{"formula": "TiPdZnIn", "sg": "F-43m, #216", "xc": "PET-OMat-S (machine-learned potential)", "remark": "without LO-TO splitting", "highest phonon wavenumber at q = 0 (without LO–TO splitting) [cm⁻¹]": 183}
{"formula": "ordered Sc0.4Ga0.6N", "sg": "Imm2, #44", "case": "using the Sc2Al3N5 cell parameters", "xc": "r2SCAN meta-GGA", "remark": "without LO-TO splitting", "highest phonon wavenumber at q = 0 (without LO–TO splitting) [cm⁻¹]": 736}